First-principles data

Formula  System  Theory  Remark  Result
electron-impact fragmentation of SbCl₂Br gas into the cation SbCl₂⁺ and the atomic anion Br⁻  -  PBE0-D3(BJ)//ωB97X-D3(BJ)  not checked against measurements  thermochemical threshold energy at 0 K 7.89 eV
a free-standing (10-10) film of 6 cation layers cut from wurtzite (P63mc) AlN  2×1 cell, with 2 HF taken up on each face per 31 Å² cell  one-shot HSE06 on r2SCAN+rVV10 orbitals and geometries  not checked against measurements; sensitive to the arrangement of H; the k-mesh can miss a band edge  electron affinity (from the bulk band edge, mean of both faces) 3.44 eV